alpha-beryllium monoxide, Ge replacing Be by r²SCAN with HSE06 band edges (remark: an unsure finite-size correction; a charge may not be stable; the host's gap may be too narrow) -> (2+/+) defect level above the top of the valence band 5.01 eV, (2+/+) defect level below the bottom of the conduction band 4.55 eV, (2-/3-) defect level above the top of the valence band 8.40 eV, (2-/3-) defect level below the bottom of the conduction band 1.17 eV
2H-aluminium nitride, complex of Si replacing Al and an Al vacancy defect, ground-state structure at each charge state q by HSE06 (remark: not checked against measurements) -> defect level E(0/-1) − E$_{v}$, hydrostatic strain with ΔV/V₀ = -1.5% 2.017 eV, defect level E(0/-1) − E$_{v}$, hydrostatic strain with ΔV/V₀ = +1.5% 1.995 eV, (0/-1) charge transition level above the VBM at -2% biaxial strain in the (001) plane 2.226 eV, (0/-1) charge transition level above the VBM at +2% biaxial strain in the (001) plane 1.752 eV, (0/-1) charge transition level above the VBM at -1% strain under uniaxial stress along [100], most favorable defect orientation 2.044 eV, (0/-1) charge transition level above the VBM at +1% strain under uniaxial stress along [100], most favorable defect orientation 1.965 eV
bcc molybdenum, Ni–vacancy pair, in the most stable geometry along its diffusion pathway by PBEsol (remark: this method missed its lab check) -> lowest principal elastic dipole moment (positive sign: defect expands the lattice) -17.9 eV, intermediate eigenvalue of the elastic dipole tensor (positive for lattice expansion) -17.3 eV, largest principal value of the elastic dipole tensor (positive for lattice expansion) -17.3 eV
amorphous InGaZnO$_{4}$ cooled from the melt at 3 K/ps, Ga atom (neighbours O at 1.81, 1.81 and 1.87 Å; nearest metal Zn at 2.82 Å; 1.55 Å from the defect) with the most spin in its sphere at an O vacancy (charge +1; the missing O was bonded to 2 In, 1 Ga and 1 Zn; nearest metals Ga at 1.5 Å, Zn at 2.0 Å, In at 2.1 Å, In at 2.6 Å and Zn at 3.3 Å) by LAK on r²SCAN geometries (remark: a learned potential made the glass; this form is never the stable one in HSE06) -> s-projected atomic spin population (PAW sphere) 0.059 electrons, on-site p spin magnetisation within the PAW radius 0.080 electrons, on-site d spin population (PAW sphere) 0.010 electrons
bare Pd(111), surface Pd atom (bonded to 12 Pd; 2.2 Å below the surface's top heavy atom; one of 16 alike) by r²SCAN ΔSCF on r²SCAN+rVV10 geometries -> palladium 3d5/2 electron binding energy below the Fermi level after calibration against a single experimental peak 335.02 eV, Pd 3d5/2 binding energy shift relative to the substrate peak -0.06 eV, Pd 3d5/2 initial-state shift vs. the substrate line 0.00 eV, Pd 3d5/2 final-state shift vs. the substrate line -0.06 eV
gaseous CH3CH2I, 10 Pa in 100 Pa N$_{2}$ by unimolecular rate theory on ωB97M(2)//PBE0-D3(BJ) (remark: the same calculation in ωB97M-V missed its lab check on main-group rates) -> upper bound on the total one-step unimolecular decomposition rate constant, as log10(k/s⁻¹), at 100 °C -16.8, upper bound on the total one-step unimolecular decomposition rate constant, as log10(k/s⁻¹), at 200 °C -10.2, upper bound on the total one-step unimolecular decomposition rate constant, as log10(k/s⁻¹), at 300 °C -6.0, upper bound on the total one-step unimolecular decomposition rate constant, as log10(k/s⁻¹), at 400 °C -3.1, temperature for an upper-limit total one-step unimolecular decomposition rate of 0.01 s⁻¹ 450 °C
gaseous ZnEt(NHtBu), name: (tert-butylamido)(ethyl)zinc by binary-encounter-Bethe (BEB) theory on Hartree-Fock orbitals with an ωB97M-V threshold (remark: not checked against measurements) -> total EI cross section (50 eV) 19.9 Å², total EI cross section (70 eV) 21.3 Å², total EI cross section (100 eV) 21.0 Å², total EI cross section (200 eV) 17.0 Å², total EI cross section (500 eV) 10.3 Å², total EI cross section (1000 eV) 6.36 Å²
O–P bond cleavage in adsorbed PO on Ru(10$\bar{1}$5), leaving O* and P* by RPBE//rev-vdW-DF2 (remark: not checked against measurements) -> ΔE$_{r}$ (each adsorbed species calculated separately) -0.93 eV